r2SCAN+rVV10 gives CdInPS in R3m (at 300 K) a phonon thermal conductivity (κph) of 17 W/(m·K), an isotopically pure lattice thermal conductivity of 18 W/(m·K), a polycrystalline lattice thermal conductivity (100 nm grain size) of 7.1 W/(m·K), a thermal diffusivity α (lattice only) of 11 mm²/s, an isochoric heat capacity Cv of 1.50 MJ/(m³ K) and a heat-capacity-weighted anharmonic linewidth (% of frequency) of 0.63.
r2SCAN+rVV10 predicts that GaSrBaGeN in #11 (calculated at 600 K) has a κL along a of 1.3 W/(m·K), a phonon thermal conductivity along b of 2.2 W/(m·K) and a phonon thermal conductivity parallel to c of 1.1 W/(m·K).
r2SCAN+rVV10 predicts that GeSeS in #25 (calculated at 300 K) has a κL along a of 29 W/(m·K), a phonon thermal conductivity along b of 22 W/(m·K) and a phonon thermal conductivity parallel to c of 1.2 W/(m·K).
DFT (r2SCAN) gives LaY(AsO4)2 in I-4 (at 300 K) a phonon thermal conductivity (κph) of 6.1 W/(m·K), an isotopically pure lattice thermal conductivity of 6.1 W/(m·K), a polycrystalline lattice thermal conductivity (100 nm grain size) of 4.4 W/(m·K), a thermal diffusivity α (lattice only) of 2.5 mm²/s, an isochoric heat capacity Cv of 2.45 MJ/(m³ K) and a heat-capacity-weighted anharmonic linewidth (% of frequency) of 1.3.
r2SCAN+U gives In2CrVO6 in R3 (at 300 K) a phonon thermal conductivity (κph) of 11 W/(m·K), an isotopically pure lattice thermal conductivity of 11 W/(m·K), a polycrystalline lattice thermal conductivity (100 nm grain size) of 5.9 W/(m·K), a thermal diffusivity α (lattice only) of 3.7 mm²/s, an isochoric heat capacity Cv of 2.86 MJ/(m³ K) and a heat-capacity-weighted anharmonic linewidth (% of frequency) of 1.7.
DFT (r2SCAN) predicts that Ga2GeO4 in Ama2 (at 300 K) has a phonon thermal conductivity (κph) of 4.6 W/(m·K), an isotopically pure lattice thermal conductivity of 4.6 W/(m·K), a polycrystalline lattice thermal conductivity (100 nm grain size) of 3.0 W/(m·K), a thermal diffusivity α (lattice only) of 2.1 mm²/s, an isochoric heat capacity Cv of 2.15 MJ/(m³ K) and a heat-capacity-weighted anharmonic linewidth (% of frequency) of 2.7.
DFT (r2SCAN) gives EuHCl in #129 (calculated at 300 K) a κL along a of 4.3 W/(m·K), a phonon thermal conductivity along b of 4.3 W/(m·K) and a phonon thermal conductivity parallel to c of 2.2 W/(m·K).
DFT (r2SCAN) predicts that sodium magnesium hydride (NaMgH3) in #62 (calculated at 300 K) has a κL along a of 6.2 W/(m·K), a phonon thermal conductivity along b of 6.2 W/(m·K) and a phonon thermal conductivity parallel to c of 5.6 W/(m·K).
DFT (r2SCAN) predicts that MgBiIO6 in #149 (calculated at 600 K) has a phonon thermal conductivity (κph) of 2.6 W/(m·K), an isotopically pure lattice thermal conductivity of 2.6 W/(m·K), a polycrystalline lattice thermal conductivity (100 nm grain size) of 2.2 W/(m·K), a thermal diffusivity α (lattice only) of 0.89 mm²/s, an isochoric heat capacity Cv of 2.94 MJ/(m³ K) and a heat-capacity-weighted anharmonic linewidth (% of frequency) of 3.4.
r2SCAN+U gives BaCo2P2O8 in #148 (calculated at 300 K) a κL along a of 4.7 W/(m·K), a phonon thermal conductivity along b of 4.7 W/(m·K) and a phonon thermal conductivity parallel to c of 2.0 W/(m·K).
DFT (r2SCAN) gives lanthanum indium sulfide (LaInS3) in #62 (calculated at 300 K) a phonon thermal conductivity (κph) of 1.7 W/(m·K), an isotopically pure lattice thermal conductivity of 1.7 W/(m·K), a polycrystalline lattice thermal conductivity (100 nm grain size) of 1.4 W/(m·K), a thermal diffusivity α (lattice only) of 0.99 mm²/s, an isochoric heat capacity Cv of 1.74 MJ/(m³ K) and a heat-capacity-weighted anharmonic linewidth (% of frequency) of 3.3.
r2SCAN+rVV10 gives strontium gallium telluride (SrGa2Te4) in #66 (calculated at 300 K) a phonon thermal conductivity (κph) of 1.9 W/(m·K), an isotopically pure lattice thermal conductivity of 1.9 W/(m·K), a polycrystalline lattice thermal conductivity (100 nm grain size) of 1.3 W/(m·K), a thermal diffusivity α (lattice only) of 1.5 mm²/s, an isochoric heat capacity Cv of 1.22 MJ/(m³ K) and a heat-capacity-weighted anharmonic linewidth (% of frequency) of 1.4.
DFT (r2SCAN) gives calcium molybdenum oxide (Ca3MoO6) in #148 (calculated at 300 K) a κL along a of 6.8 W/(m·K), a phonon thermal conductivity along b of 6.8 W/(m·K) and a phonon thermal conductivity parallel to c of 6.0 W/(m·K).
r2SCAN+rVV10 gives Sr5As2P6 in #12 (calculated at 300 K) a κL along a of 2.9 W/(m·K), a phonon thermal conductivity along b of 3.1 W/(m·K) and a phonon thermal conductivity parallel to c of 3.2 W/(m·K).
r2SCAN+U gives CrGeVO6 in #102 (calculated at 300 K) a κL along a of 10 W/(m·K), a phonon thermal conductivity along b of 10 W/(m·K) and a phonon thermal conductivity parallel to c of 9.8 W/(m·K).
DFT (r2SCAN) predicts that Tl2Te3O7 in #2 (calculated at 300 K) has a phonon thermal conductivity (κph) of 0.61 W/(m·K), an isotopically pure lattice thermal conductivity of 0.61 W/(m·K), a polycrystalline lattice thermal conductivity (100 nm grain size) of 0.58 W/(m·K), a thermal diffusivity α (lattice only) of 0.33 mm²/s, an isochoric heat capacity Cv of 1.85 MJ/(m³ K) and a heat-capacity-weighted anharmonic linewidth (% of frequency) of 6.3.